r2SCAN gives Te in place of Ge at the interface of GeO2 on Ge(001) (1.55×10¹⁴ per cm²) (remark: a lone dopant may differ; an idealized interface; this method failed its lab check) a segregation energy (from the interior of Ge) of -1.58 eV and a potential step from the dopant (rise of GeO2's bands against Ge's) of -0.06 eV. r2SCAN+rVV10 with HSE06 band edges gives PtSTe/HfSeS bilayer (remark: this method failed a lab check: barrier for holes) a hole barrier from the lower sheet into the upper of -1.048 eV. r2SCAN+rVV10 gives HfSe3(001) with an AlInP2(001) [zincblende (100)] overlayer a work of separation of 0.35 J/m², a shortest distance across of 2.73 Å and an interface dipole of -0.54 eV. r2SCAN with hybrid band edges gives amorphous Dy0.6Hf0.4O1.46N0.16 on GaN (remark: a learned potential made the glass; this method failed a lab check: barrier for electrons; 4f levels left out) an electron barrier of 1.335 eV. r2SCAN with hybrid band edges gives the interface between a-Hf0.7B0.3O1.85 and ML MoS2 (remark: a learned potential made the glass; this method failed its lab check) an electron barrier of 2.389 eV and a hole barrier of 2.337 eV. r2SCAN+rVV10 with HSE06 band edges predicts that Ni3Se2(10-11)/Ba2PCl(10-14) (remark: this method failed a lab check: a barrier's change between two metals on one substrate) has an electron barrier of 1.17 eV and a hole barrier of 0.65 eV. r2SCAN+rVV10 with HSE06 band edges gives monolayer GeS on Os(0001) (remark: the sheet didn't stay whole; this method failed a lab check: a barrier's change between two contacts, against spectra) an electron barrier of 0.822 eV and a hole barrier of 1.577 eV. r2SCAN+rVV10 gives RuAl(110) on MgCO3(10−14) (calcite structure) a spacing of 2.27 Å. a dielectric-dependent hybrid + SOC predicts that BaTiO3/SrZr0.25Ti0.75O3 on SrTiO3(001) (remark: this method failed a lab check: barrier for electrons) has an electron barrier from the first layer into the second of 0.095 eV. r2SCAN+rVV10 gives Ag(001) on top of ZnWO4(010) (wolframite structure) (remark: this method failed a lab check: a work of adhesion's change between two substrates) a work of separation of 0.68 J/m², a work of adhesion (at most twice the metal's surface energy) of 0.68 J/m² and a contact angle of 118 degrees. r2SCAN+rVV10 with HSE06 band edges predicts that Cs2PtC2(11-20) deposited on SiO2(110) [I-42d] has a valence offset (film less substrate) of 5.65 eV and a conduction offset (film less substrate) of -0.66 eV. r2SCAN+rVV10 with HSE06 band edges predicts that Fm-3m PbS(100) on P213 ZrOS(100) has a valence offset (film less substrate) of 1.69 eV. r2SCAN+rVV10 predicts that SiC2N4(100) with a RuAl(100) overlayer has a shortest distance across of 1.92 Å and an interface dipole of -1.89 eV. r2SCAN with HSE06 band edges predicts that the Si(110)–NiSi interface, with Er segregated at the interface (remark: this method failed its lab check; 4f levels left out) has an electron barrier of 0.35 eV and a hole barrier of 0.77 eV. dielectric-dependent PBE0 predicts that the interface between a-ZrO1.45N0.36 and 4H-SiC (remark: a learned potential made the glass) has a calculated insulator gap of 4.138 eV. HSE06 with r2SCAN's spin-orbit shift gives WSeS/WSeTe bilayer a calculated lower sheet's gap of 1.493 eV and a calculated upper sheet's gap of 1.904 eV. r2SCAN+rVV10 gives Sn(100) on top of Mo5Si3(101) (W5Si3 structure) a work of separation of 2.19 J/m², a work of adhesion (at most twice the metal's surface energy) of 1.19 J/m², a contact angle of 0 degrees and a spacing of 1.92 Å. r2SCAN+rVV10 gives I4/mcm Ir3Si(001) on Fm-3m BaSe(100) (remark: this method failed a lab check: work of separation) a work of separation of 1.59 J/m². r2SCAN+rVV10 gives VFeSb(100) with a LuS(100) overlayer a shortest distance across of 2.36 Å and an interface dipole of -1.31 eV. HSE06 + SOC gives In0.0625Ga0.9375Sb/InAs0.6875Sb0.3125 on InAs0.6875Sb0.3125(001) (remark: a layer has next to no gap) an electron barrier from the first layer into the second of -0.629 eV, a hole barrier from the first layer into the second of 0.337 eV and a calculated first layer's gap of 0.296 eV. r2SCAN with HSE06 band edges predicts that the O-terminated diamond(100)–V3Pt interface (remark: this method failed its lab check) has an electron barrier of 2.43 eV and a hole barrier of 2.87 eV. r2SCAN with HSE06 band edges gives Ni2In on 6H-SiC(000-1) (remark: this method failed its lab check) an electron barrier of 1.22 eV and a hole barrier of 1.69 eV. r2SCAN with HSE06 band edges gives PdGa5 on AlAs(110) (remark: this method failed its lab check) an electron barrier of 1.01 eV and a hole barrier of 0.98 eV. r2SCAN with HSE06 band edges gives the BAs(001)–Ti2Pd3 interface (remark: this method failed its lab check) an electron barrier of 1.23 eV and a hole barrier of 0.53 eV.